near-interface oxygen vacancy in a-Al₂O₃/a-In₃GaZn₂O₈, within a-Al₂O₃, 4.2 Å beyond interface 2, first shell of 3 Al | HSE06 hybrid DFT (remark: one site in one model; one charge is only metastable; not converged with the cell's size; an unsure charge correction; a lower structure may be missing; this method missed its lab check; includes rebonding) | unrelaxed trap level (+1 → +2, initial-state geometry) above the valence band top of amorphous In₃GaZn₂O₈ 1.31 eV | Franck-Condon relaxation energy in charge state +2 after the vertical transition from +1 3.09 eV | mass-weighted distortion ΔQ (+2/+1) 14.8 amu^½ Å